When TiSiC2 (space group No. 156) is calculated with PBE, the lattice constant a is 3.211 angstrom and the unit-cell edge length c is 21.21 angstrom.
When HfThSi2O8 (space group No. 119) is calculated with LDA, the static dielectric constant κ is 12.7.
We ran PBE+D3(BJ) on the neutral N self-interstitial (N_i) in InGa3Al2N6 (indium gallium aluminum nitride) (space group No. 156) (relative to the pure elements, supercell of 36 atoms) (remark: doubtful: it includes the strain energy of another functional's geometry) and found that its formation energy E_f is 3.74 eV.
We ran PET-OMAD-S (machine-learned potential) on AlInN2 (aluminum indium nitride) (space group No. 8) and found that its average volume per atom is 12.7 Å3/atom.
We ran optB88-vdW on Cd substituting for Sn in IrSn2 (space group Fm-3m) (1 in 16) and found that its density of states within about 0.4 eV of the Fermi energy is 0.461 states/eV per atom.
We ran PBE on neutral O at an interstitial site (O_i) in ditantalum nitride (space group No. 162) (Ta-rich limit, 27-atom supercell) and found that its formation energy E_f is -1.51 eV.
When a (11-20)-oriented 1T-palladium ditelluride surface (6.1 Å thick) is calculated with r2SCAN, the density of states within about 0.2 eV of the Fermi energy is 0.382 states/eV per atom.
When a (0001)-oriented hexagonal germanium dioxide surface (9.5 Å thick) is calculated with PBE0@PBE, the IP is 9.96 eV.
We ran PBEsol on intermetallic Ta3CoW2Mo3 (space group No. 146) and found that its net spin moment is 0.18 Bohr magnetons per atom.
When the (010) surface of K2PtS2 (space group Immm) (10.3 Å film) is calculated with RPBE, the E_vac − E_CBM is 3.68 eV.
When a neutral Y-site vacancy (V_Y) in AlB2-type yttrium disilicide (24-site supercell) is calculated with PBEsol, the density of states within about 0.4 eV of the Fermi energy is 0.515 states/eV per atom.
We ran PBEsol+D3(BJ) on arsenic trisulfide (space group No. 2) and found that its electron effective mass is 0.58 m_0.
When GaAl4P5 (gallium aluminum phosphide) (space group No. 8) is calculated with PBEsol, the lattice constant a is 12.82 angstrom, the cell parameter along the b axis is 3.865 angstrom and the unit-cell edge length c is 9.465 angstrom.
We ran MACE-MPA-0 (machine-learned potential) on a neutral Ir-site vacancy (V_Ir) in Cu3Au-type HfIr3 (Hf-rich limit, 32-atom supercell) and found that its formation energy E_f is 1.69 eV.
When a Ga-on-Si substitution (Ga_Si) (site 1 of 2) in TaNbSi2C4 (space group No. 156) (substituted fraction x = 1/8) is calculated with WC, the density of states within about 0.4 eV of the Fermi energy is 0.345 states/eV per atom.
We ran PBEsol on a neutral W-on-Mo antisite in WMoO6 (space group P4/nmm) (32-atom cell) and found that its theoretical energy gap between occupied and unoccupied states is 0.167 eV.
Measurements on Ta2O5 (phase not stated) find an electron affinity of 3.3 eV. When a (010)-oriented tantalum pentoxide surface (space group No. 65) (13.0 Å thick) is calculated with PBEsol, the E_vac − E_CBM is 4.72 eV.
We ran vdW-DF-cx on the (001) surface of ZrTa2C3 (space group Immm) (14.5 Å film) and found that its density of states within about 0.2 eV of the Fermi energy is 0.301 states/eV per atom.
Measurements on CdSe (phase not stated) find an ionisation energy of 6.62 eV (single crystal, (110) face, 1x1 surface). We ran PBEsol on a (110)-oriented zinc blende cadmium selenide surface (space group No. 216) (8.6 Å thick) and found that its IP is 5.70 eV.
We ran MACE-MPA-0 (machine-learned potential) on GaAlSb2 (gallium aluminum antimonide) (space group No. 156) and found that its average volume per atom is 29.9 Å3/atom.
When YSc2N3 (yttrium scandium nitride) (space group No. 164) is calculated with LDA, the density of states within about 0.4 eV of the Fermi energy is 0.044 states/eV per atom.
When neutral As on the Al site (As_Al) (site 3 of 3) in Ga2Al3P4As (space group No. 8) (relative to the pure elements, supercell of 30 atoms) is calculated with r2SCAN (remark: doubtful: it includes the strain energy of another functional's geometry), the formation energy E_f is 3.18 eV.
Experiment gives AlN (wurtzite, P63mc) a band gap of 6.2 eV (300 K, direct). We ran PW91 on aluminum nitride (space group No. 225) and found that its theoretical band gap Eg is 4.41 eV.
We ran vdW-DF-cx on a neutral C-site vacancy (V_C) in WMoCSi (space group No. 156) (relative to the pure elements, supercell of 36 atoms) (remark: doubtful: it includes the strain energy of another functional's geometry) and found that its formation energy E_f is 1.97 eV.
We ran revTPSS on a Ge-on-B substitution (Ge_B) in calcite-type scandium borate (substituted fraction x = 1/8) and found that its net magnetic moment of the simulation cell (spin only) is 1 Bohr magnetons and its largest atomic spin magnetic moment is 0.340 Bohr magnetons.
We ran GFN1-xTB (tight binding) on W2MoReS8 (tungsten molybdenum rhenium sulfide) (space group No. 25) (remark: doubtful: it relaxed to a cell whose proportions differ from the given one's by over 8%) and found that its density of states within about 0.4 eV of the Fermi energy is 0.229 states/eV per atom.
We ran PBEsol on the (001) surface of Cu2Sb-type MnAlGe (space group P4/nmm) (5.8 Å film) and found that its surface energy σ is 1.43 J m-2.
When BaSrPt2Sb6 (barium strontium platinum antimonide) (space group No. 38) is calculated with r2SCAN (remark: doubtful: it includes the strain energy of another functional's geometry), the enthalpy of formation is -0.60 eV per atom.
We ran HSE06 on Mg4HfZrO8 (magnesium hafnium zirconium oxide) (space group No. 12) and found that its theoretical max. energy gap near EF is 5.694 eV and its theoretical energy gap between occupied and unoccupied states is 5.694 eV.
Experimentally, Si0.5Ge0.5 (alloy, amorphous) has an optical gap of 1.43 eV (film, hydrogenated a-Si,Ge:H, about 50 at.% Ge, magnetron sputtered, Tauc plot). When SiGe (space group No. 186) is calculated with mBJ, the theoretical max. energy gap near EF is 0.913 eV and the theoretical energy gap between occupied and unoccupied states is 0.913 eV.
When a (10-10)-oriented 2H-zinc sulfide surface (9.7 Å thick) is calculated with PBE (remark: doubtful: it includes the strain energy of another functional's geometry), the surface energy σ is 0.36 J m-2.
We ran HSE06 on the (010) surface of SiGe3 (space group Imm2) (19.6 Å film, hydrogen-capped) and found that its IP is 4.58 eV.